Calculations on K2FeRuO6 in R3m with DFT-LDA (remark: doubtful: it includes the strain energy of another functional's geometry) yield an energy of mixing ΔE_mix (reference states: KRuO₃ and KFeO₃, both in space group R3̄m) of -10.75 meV atom⁻¹.